With r2SCAN+rVV10+SOC, we obtain for a tungsten-on-tantalum substitution (W_{Ta}) (site 1 of 3) in ordered Ta₀.₇₅Nb₁.₂₅C (P3m1) (1 of 12 replaced) a N(E) within ~0.4 eV of E_F of 0.329 states/eV per atom.

Calculations on a tin-on-gallium substitution (Sn_{Ga}) (5-fold site) in SrPtCuGa₂ (Cmme) (1 of 12 replaced) with PET-OMat-S (machine-learned potential) yield a substitution energy E_sub of -0.05 eV.

Calculations on HgSbAs (P3m1) with hybrid DFT (HSE06) (remark: doubtful: it includes the strain energy of another functional's geometry) yield a heat of formation of 0.05 eV atom⁻¹.

With hybrid DFT (HSE06), we obtain for a neutral nitrogen interstitial defect (Nᵢ) in AgSb₃ (R3̄m) (52-atom supercell) a N(E) within ~0.4 eV of E_F of 0.407 states/eV per atom.

With PET-OMat-S (machine-learned potential), we obtain for Sr₂CaGa₂Ge₂ (Immm) a heat of formation of -0.56 eV atom⁻¹.

Calculations on a lead-on-bismuth substitution (Pb_{Bi}) (site 1 of 4) in BiBr (P1̄) (1 of 16 replaced) with SCAN yield a theoretical HOMO-LUMO gap of 0.000 eV.

Calculations on MgAgSe₂O₆ (C2/m) with DFT (LDA) yield a N(E) within ~0.4 eV of E_F of 0.213 states/eV per atom.

With r2SCAN+D3(BJ), we obtain for Cu5Zn4Sn (P4/mmm) a V/N of 13.2 A^3/atom.

Calculations on a chromium-on-nickel substitution (Cr_{Ni}) (site 2 of 2) in α-NiMoO₄ (1 of 4 replaced) with DFT (r2SCAN) yield a net magnetic moment of the simulation cell (spin only) of 8 Bohr magnetons.

Calculations on CuTiO₃ (P1̄) with DFT (LDA) (remark: doubtful) yield a theoretical widest DOS gap near the Fermi level E_F of 1.460 eV.

With hybrid DFT (HSE06), we obtain for the (101̄0) facet of Sr₂PtIn₆ (P3̄m1) (11.4 Å thick layer) a theoretical energy gap of 0.00 eV.

With SG4, we obtain for Zr5In2Sn (I4/mcm) a N(E) within ~0.4 eV of E_F of 1.159 states/eV per atom.

With SOGGA, we obtain for Sc₃VIr₁₂ (Im3̄m) a V/N of 14.4 A^3/atom.

With SCAN, we obtain for Co₂RhNiAgAl₅ (Amm2) (remark: doubtful: it includes the strain energy of another functional's geometry) a ΔH_mix relative to Co₂RhNi₂Al₅ (Amm2) and Co₂RhAg₂Al₅ (Amm2) of 5.376 meV atom⁻¹.

Calculations on the (110) facet of Pt₃CuAl₂ (P4/mmm) (6.0 Å thick layer) with DFT (r2SCAN) yield a vacuum work function of 4.91 eV.

Calculations on ScNiPt₄ (Cmmm) with vdW-DF-cx (remark: doubtful: it includes the strain energy of another functional's geometry) yield a ΔH_mix relative to ScNi₅ (P6/mmm) and ScPt₅ (P6/mmm) of -83.68 meV atom⁻¹.